Simulation summary

compound & space group & system & method & remark & result \\
\hline
Zr₃TaSe₈ & - & neutral V_Zr (site 2 of 2) in a sheet, periodic cell with 36 atoms & HSE06 & - & N(E) within ~0.4 eV of EF 0.253 states/eV per atom \\
K₂TlAsCl₆ & R3 & neutral Tlᵢ, 30-atom cell, chemical potentials of the pure elements & r²SCAN & - & formation energy E_f 0.81 eV \\
Ba₂Cd (110) surface & I4/mmm & 8.9 Å slab & HSE06 & doubtful: it includes the strain energy of another functional's geometry & surface energy 0.36 J/m2 \\
In₃Al₂P₃As₂ (100) surface & Imm2 & 4.1 Å slab & HSE06 & - & theoretical minimum direct band gap 2.338 eV \\
MgLaPt4Al2 & R-3m & (11-20) surface, 10.7 Å film & HSE06 & - & electron work function 4.14 eV \\
La3Ag2Zn & - & (110) film, about 11 Å thick ({110} on the underlying cubic axes) & vdW-DF2 & - & N(E) within ~0.2 eV of EF 1.127 states/eV per atom \\
platinum disulphide (PtS₂) & Pbca & 2D sheet, 4L & vdW-DF-cx & - & electron affinity 4.12 eV \\
Zr2PdGa & P4/mmm & (110) surface, 4.3 Å film & HSE06 & doubtful: it includes the strain energy of another functional's geometry & surface energy 1.56 J/m2 \\
La₂AuGe & P2₁/m & neutral La_Au, periodic cell with 32 atoms & GGA-PBEsol & - & N(E) within ~0.4 eV of EF 0.939 states/eV per atom \\
Ti₂W₂Ru₆CoNi₅ & I-42m & - & PET-OMat-S (machine-learned potential) & - & formation enthalpy -0.21 eV atom⁻¹ \\
LuAlTa₂O₈ & P2 & - & r²SCAN & - & B0 204 GPa \\
BaMgBiH (100) surface & P4/nmm & 9.4 Å slab & r2SCAN+D3(BJ) & - & theoretical minimum direct band gap 1.502 eV \\
Ba₆O₅F & C2/m & - & r2SCAN+D3(BJ) & - & formation enthalpy -2.86 eV atom⁻¹ \\
zinc tungsten oxide (ZnWO₄) & P2/c & - & RS-DDH & - & theoretical largest spacing between adjacent energy levels near the Fermi level 4.775 eV; theoretical E_LUMO − E_HOMO 4.775 eV \\
ZrCo₅NiSi₆ & Cmm2 & - & MACE-MPA-0 (machine-learned potential) & - & formation enthalpy -0.58 eV atom⁻¹ \\
Ti₂Te (101) surface & I4/mmm & 13.0 Å slab & GGA-PBEsol & - & electron work function 2.85 eV \\
ScAuIn & P-6m2 & (11-20) surface, 7.0 Å film & r²SCAN & - & surface energy 1.23 J/m2 \\
Ag₃Cu₂Pt₂ & Fmmm & - & GGA-PBEsol & - & N(E) within ~0.4 eV of EF 0.433 states/eV per atom; mixing energy relative to Ag₃Cu₄ and Ag₃Pt₄ in the I4/mmm structure -70.40 meV atom⁻¹ \\
Mg₃MoO₆ & R3 & Sb_Mg (site 1 of 3), 1 out of 21 & r²SCAN & - & total spin magnetic moment of the cell 3 μB \\
Y₆Cu₂ZnAg₃ & I4mm & - & GGA-PBEsol & - & formation enthalpy -0.30 eV atom⁻¹ \\
FePt₅ (10-10) surface & P-62m & 16.5 Å slab & r2SCAN+rVV10 & - & N(E) within ~0.2 eV of EF 0.878 states/eV per atom; spin polarisation of the electronic states near the Fermi level -24.31 %; maximum atom-resolved spin moment 3.573 μB \\
Hf₆C₅ & R-3m & neutral V_Hf (site 2 of 3), periodic cell with 33 atoms & r²SCAN & - & N(E) within ~0.4 eV of EF 0.313 states/eV per atom \\
sulphotsumoite (Bi₃Te₂S) & - & W_Bi (next to 3 S), x_W = 4.17% & BEEF-vdW & doubtful: the moment doesn't fit the electron count, so bands are partly filled on this k-mesh & total spin magnetic moment of the cell 2.327 μB; maximum atom-resolved spin moment 0.956 μB \\
SrLa₂ZrO₆ & R3 & N_O (next to 1 Zr), x_N = 16.7% & optB88-vdW+SOC & - & total spin magnetic moment of the cell 0.998 μB; maximum atom-resolved spin moment 0.506 μB; maximum on-site orbital magnetic moment (absolute value) 0.003 μB \\